Calculated properties

Formula & Symmetry & System & Theory & Remark & Result \\
\hline
Na2InGaSe4 & I-4 & (100) surface, thickness t = 10.1 Å & optB88-vdW & - & VBM depth below vacuum 5.47 eV \\
Ta3NbW2Ru2 & Pmm2 & - & r2SCAN+SOC & doubtful: the average over energy may be far from the value at the Fermi level itself, and can even change the other way & electronic density of states near the Fermi level (within about 0.4 eV) 0.477 states/eV per atom \\
LaCu3S3 & R-3 & N substituting for S, 1 in 12 & r²SCAN & - & ΔE_sub 2.82 eV \\
Nb3Mo2 & I4/mmm & V_Nb× (14-fold site), 25 atoms per supercell & r²SCAN & - & maximum change in position of a host atom 0.069 Å \\
Sc9ZrAl2 & P4/mmm & - & LDA & - & electronic density of states near the Fermi level (within about 0.4 eV) 1.341 states/eV per atom \\
CsVCl6 & C2/m & (010) surface, thickness t = 13.8 Å & HSE03 & - & calculated E_g^dir 1.742 eV \\
MgV4S8 & F-43m & - & r2SCAN+rVV10 & - & maximum atom-resolved spin moment 1.483 Bohr magnetons \\
AgAlS2 & Pna21 & (100) surface, thickness t = 9.9 Å & r2SCAN+D4 & - & E_vac − E_CBM 3.92 eV \\
LaPdSn & P-62m & (10-10) surface, thickness t = 13.1 Å & r²SCAN & - & avg. NN distance r_NN 2.916 Å; slab thickness between the outermost nuclei 11.84 Å; closest atom–atom distance 2.800 Å \\
RbHgF2Br & P21/m & (010) surface, 7.3 Å film & HSE06 & - & E_vac − E_CBM 3.28 eV \\
BaSr2FeO5 & Immm & (010) surface, thickness t = 5.8 Å & HSE06 & - & E_vac − E_CBM 4.51 eV \\
YCr2O6 & P-31m & Mn_Cr, on 1 of 6 sublattice sites & GGA-PBEsol & - & electronic density of states near the Fermi level (within about 0.4 eV) 0.433 states/eV per atom; spin polarization near E_F 99.48 %; net magnetic moment of the simulation cell (spin only) 10 Bohr magnetons; maximum atom-resolved spin moment 2.399 Bohr magnetons \\
chalcostibite CuSbS2 & - & Au_Cu, on 1 of 8 sublattice sites & PET-OMat-S (machine-learned potential) & - & ΔE_sub 0.91 eV \\
NiPdAuZn & Pmmm & - & HSE06 & doubtful: the cell isn't fully relaxed & bulk modulus B 141 GPa \\
HfZr5P6 & C2/m & W substituting for Zr (site 3 of 3), 1 in 15 & HSE06 & - & ΔE_sub 3.96 eV \\
GaAl2BN4 & I-4 & (100) surface, thickness t = 6.3 Å & HSE06 & doubtful: a missing or small moment may come from starting with too little spin, or none & calculated E_g^dir 0.388 eV \\
Ca2AuO2Br & R-3m & Au_Br×, 24 atoms per supercell & HSE06 & - & calculated maximum bandgap in the neighbourhood of the Fermi energy 3.798 eV; calculated E_LUMO − E_HOMO 3.798 eV \\
Cr4Fe5 & I4/mmm & - & r²SCAN & - & cell parameter a 8.480 Å; lattice parameter c 2.867 Å; density ρ 7.848 g/cm^3; avg. NN distance r_NN 2.434 Å; closest atom–atom distance 2.404 Å \\
keithconnite (Pd20Te7) & - & Cl_Te (12-fold site), on 1 of 14 sublattice sites & r²SCAN & - & cell parameter a 11.96 Å; lattice parameter c 11.18 Å; avg. dopant–NN distance (12 neighbors) 2.964 Å; ΔV/V (per-atom volumes) -0.630 % \\
CdZn2STe2 & Imm2 & (010) surface, thickness t = 12.8 Å & r2SCAN+SOC & doubtful: it includes the strain energy of another functional's geometry & surface energy σ 0.35 J m⁻² \\
Hf8C3N2 & C2/m & - & HISS & - & electronic density of states near the Fermi level (within about 0.4 eV) 0.318 states/eV per atom \\
Ti4NiGaN2 & P-6m2 & (11-20) surface, 7.4 Å film & r²SCAN & - & avg. NN distance r_NN 2.137 Å; slab thickness between the outermost nuclei 5.901 Å; closest atom–atom distance 1.939 Å \\
Cm3CdO4 & R-3m & Cm_Cd×, 32 atoms per supercell & HSE06 & - & net magnetic moment of the simulation cell (spin only) 7.253 Bohr magnetons; maximum atom-resolved spin moment 6.539 Bohr magnetons \\
In3BAs2Sb2 & P1 & Fe_In (site 1 of 3), on 1 of 12 sublattice sites & r²SCAN & - & cell parameter a 4.110 Å; lattice constant b 7.286 Å; lattice parameter c 7.477 Å; avg. dopant–NN distance (4 neighbors) 2.490 Å; ΔV/V (per-atom volumes) -2.261 % \\